Simulation summary

tetragonal MoWO6 (P4mm) by DFT-PBE => lattice parameter a 5.313 angstrom
hexagonal NbWS4 (P-6m2) by rVV10 (remark: doubtful) => mean density of states in a window of roughly ±0.4 eV centred on EF 0.374 states/eV per atom
Cd4HgSSe4 (R3m), (11-20) surface, 4.3 Å film by DFT-PBE => calculated band gap Eg 1.91 eV
monoclinic InGaAl4P4As2 (C2) by DFT-PBEsol => average high-frequency dielectric constant 9.656, directionally averaged long-wavelength refractive index 3.107
gamma-aluminum hydride, neutral V_H center (site 2 of 4), Al-rich limit, 48-atom supercell by PBE+D3(BJ) => energy of formation 1.38 eV
fluorite-type cobalt disilicide, (111)-oriented surface, 12.4 Å slab by DFT-PBE => specific surface energy 1.45 J m⁻²
anti-K2NiF4-type Ca4As2O, (100)-oriented surface, 9.0 Å slab by hybrid DFT (HSE06) => valence band maximum below the vacuum level 3.23 eV
monoclinic Ta2NbC3 (C2/m), (100)-oriented surface, 20.0 Å slab by DFT-PBEsol => specific surface energy 1.76 J m⁻²